Computed values

Q: What does r2SCAN+D4 give for Zn3Te2I2 (Pmc21)?
A: The smallest energy separation to the next band among states near the valence band maximum is 0.14 eV, the hole effective mass in the lightest direction is 0.23 m₀, the energy separation between the highest and second-highest valence bands at the VBM k-point is 0.22 eV, the mean valence-band hole mass parallel to the layers is 0.38 m₀, the splitting between the spin-up and spin-down conduction band minima is 0.00 eV and the splitting between the spin-up and spin-down valence band maxima is 0.00 eV.

Task: estimate the r2SCAN+D4 result for Bi3SI7 (#156).
Answer: smallest energy separation to the next band among states near the valence band maximum 0.00 eV, hole effective mass in the lightest direction 2.12 m₀, hole effective mass in the heaviest direction 3.04 m₀, energy separation between the highest and second-highest valence bands at the VBM k-point 0.03 eV and avg. intralayer electron eff. mass 0.33 m₀

Task: estimate the r2SCAN+D4 result for SiI2 (#164).
Answer: smallest energy separation to the next band among states near the valence band maximum 1.42 eV, hole effective mass in the lightest direction 0.88 m₀, hole effective mass in the heaviest direction 1.41 m₀, energy separation between the highest and second-highest valence bands at the VBM k-point 1.56 eV and avg. intralayer electron eff. mass 0.25 m₀

Task: estimate the r2SCAN+D4 result for BiSBr (#156).
Answer: smallest energy separation to the next band among states near the valence band maximum 0.85 eV, hole effective mass in the lightest direction 1.17 m₀, hole effective mass in the heaviest direction 1.80 m₀, energy separation between the highest and second-highest valence bands at the VBM k-point 1.19 eV and mean valence-band hole mass parallel to the layers 1.17 m₀